Crystal; Symmetry; Case; Functional; Remark; Result
A-type La2O3; -; pair made of a F substitutional on O and a La monovacancy, lowest-energy configuration for each charge state; DD-r2SCAN; "the supercell may bias an open shell's anisotropy; not checked against measurements"; "lowest diagonal component of the elastic dipole tensor in its principal axes, for charge state -3 and a Fermi level at the valence band edge (positive if it swells the crystal) 4.4 eV; elastic dipole tensor, middle principal component, q = -3, EF at VBM, positive if the defect expands the lattice 10.4 eV; most positive principal value of the elastic dipole tensor for charge state -3, Fermi level pinned at the VBM (positive for an expansive defect) 10.4 eV"
MgO; Fm-3m; Li on Mg's site next to a vacancy of O, in its lowest form at each charge; r2SCAN; "the supercell may bias an open shell's anisotropy; not checked against measurements"; "P_min (q = 0), lowest principal value of the elastic dipole tensor Pij (P > 0 for expansion) 0.1 eV; intermediate eigenvalue of the elastic dipole tensor in charge state 0 (positive for lattice expansion) 1.3 eV; highest principal component of the elastic dipole tensor, P_max (charge state 0, positive for expansion of the host) 1.3 eV"
rock-salt CTi; Fm-3m; H interstitial, in the lowest-lying minimum on its diffusion path; PBEsol; "a doubtful electronic state; not checked against measurements"; "lowest eigenvalue of the elastic dipole tensor (positive for lattice expansion) 2.0 eV; middle principal value of the elastic dipole tensor Pij (positive = expands the crystal) 5.3 eV; elastic dipole tensor, max. principal value (> 0 for expansion) 5.3 eV"
cassiterite (O2Sn); -; O monovacancy, lowest-energy configuration for each charge state; r2SCAN; not checked against measurements; "lowest diagonal component of the elastic dipole tensor in its principal axes, for charge state +2 and a Fermi level at the valence band edge (positive if it swells the crystal) -8.0 eV; elastic dipole tensor, middle principal component, q = +2, EF at VBM, positive if the defect expands the lattice 6.4 eV; most positive principal value of the elastic dipole tensor for charge state +2, Fermi level pinned at the VBM (positive for an expansive defect) 8.8 eV"
monoclinic ZrO2; P21/c; S on O's site, in its lowest form at each charge; r2SCAN; not checked against measurements; "lowest diagonal component of the elastic dipole tensor in its principal axes, for charge state +2 and a Fermi level at the valence band edge (positive if it swells the crystal) 4.2 eV; elastic dipole tensor, middle principal component, q = +2, EF at VBM, positive if the defect expands the lattice 10.2 eV; most positive principal value of the elastic dipole tensor for charge state +2, Fermi level pinned at the VBM (positive for an expansive defect) 17.3 eV"
cubic BN; -; boron–nitrogen divacancy, lowest-energy configuration for each charge state; r2SCAN; not checked against measurements; "lowest diagonal component of the elastic dipole tensor in its principal axes, for charge state -1 and a Fermi level at the valence band edge (positive if it swells the crystal) -9.0 eV; elastic dipole tensor, middle principal component, q = -1, EF at VBM, positive if the defect expands the lattice -0.1 eV; most positive principal value of the elastic dipole tensor for charge state -1, Fermi level pinned at the VBM (positive for an expansive defect) 1.5 eV"
low quartz (O2Si); -; O interstitial, lowest-energy configuration for each charge state; r2SCAN; "the supercell may bias an open shell's anisotropy; not checked against measurements"; "lowest diagonal component of the elastic dipole tensor in its principal axes, for charge state -1 and a Fermi level at the valence band edge (positive if it swells the crystal) -2.0 eV; elastic dipole tensor, middle principal component, q = -1, EF at VBM, positive if the defect expands the lattice 1.6 eV; most positive principal value of the elastic dipole tensor for charge state -1, Fermi level pinned at the VBM (positive for an expansive defect) 7.1 eV"
α-Al2O3; R-3c; F on O's site next to N on O's site, in its lowest form at each charge; DD-r2SCAN; not checked against measurements; "P_min (q = 0), lowest principal value of the elastic dipole tensor Pij (P > 0 for expansion) 3.9 eV; intermediate eigenvalue of the elastic dipole tensor in charge state 0 (positive for lattice expansion) 6.9 eV; highest principal component of the elastic dipole tensor, P_max (charge state 0, positive for expansion of the host) 8.9 eV"
c-In2O3; -; pair made of a N substitutional on O and an In monovacancy, lowest-energy configuration for each charge state; HSE06; not checked against measurements; "lowest diagonal component of the elastic dipole tensor in its principal axes, for charge state +4 and a Fermi level at the valence band edge (positive if it swells the crystal) 8.5 eV; elastic dipole tensor, middle principal component, q = +4, EF at VBM, positive if the defect expands the lattice 15.4 eV; most positive principal value of the elastic dipole tensor for charge state +4, Fermi level pinned at the VBM (positive for an expansive defect) 19.2 eV"
4H-CSi; -; Al substitutional on Si, lowest-energy configuration for each charge state; r2SCAN; not checked against measurements; "P_min (q = 0), lowest principal value of the elastic dipole tensor Pij (P > 0 for expansion) -0.2 eV; intermediate eigenvalue of the elastic dipole tensor in charge state 0 (positive for lattice expansion) 7.5 eV; highest principal component of the elastic dipole tensor, P_max (charge state 0, positive for expansion of the host) 7.7 eV"
rutile GeO2; P42/mnm; F on O's site next to a vacancy of O, in the lowest form on its migration path; DD-r2SCAN; "a rival form or path lies close; not checked against measurements"; "lowest diagonal component of the elastic dipole tensor in its principal axes, for charge state +1 and a Fermi level at the valence band edge (positive if it swells the crystal) -9.2 eV; elastic dipole tensor, middle principal component, q = +1, EF at VBM, positive if the defect expands the lattice -1.4 eV; most positive principal value of the elastic dipole tensor for charge state +1, Fermi level pinned at the VBM (positive for an expansive defect) 4.4 eV"
CaF2; Fm-3m; calcium–fluorine divacancy, lowest-energy configuration for each charge state; DD-r2SCAN; "the supercell may bias an open shell's anisotropy; not checked against measurements"; "lowest diagonal component of the elastic dipole tensor in its principal axes, for charge state -2 and a Fermi level at the valence band edge (positive if it swells the crystal) 10.2 eV; elastic dipole tensor, middle principal component, q = -2, EF at VBM, positive if the defect expands the lattice 10.8 eV; most positive principal value of the elastic dipole tensor for charge state -2, Fermi level pinned at the VBM (positive for an expansive defect) 10.8 eV"